Calculations on MgZnSc4O8 (F-43m) with SevenNet-0+D3(BJ) (machine-learned potential) yield a shear modulus (Hill average) of 61.71 GPa, a Young's modulus (Hill average) of 162.3 GPa, an elastic constant C11 of 208.7 GPa, an elastic constant C12 of 115.2 GPa, an elastic constant C44 of 74.30 GPa and a Poisson's ratio (Hill average) of 0.315.
Calculations on Mo1 N3 P1 (Amm2, orthorhombic) with PET-OMAD-S (machine-learned potential) yield a bulk modulus of 201 GPa.
Calculations on ordered AlP₀.₇₅As₀.₂₅ (R3m, rhombohedral) (under uniaxial strain of -3% in the [11̄00] direction) with r²SCAN+D3(BJ) yield a calculated smallest direct gap of 2.472 eV.
With GFN1-xTB (tight binding), we obtain for ordered Sn₀.₁Si₀.₄Ge₀.₅ (I4̄, tetragonal) (under uniaxial strain of +2% in the [100] direction) a volume of 24.0 Å³ per atom.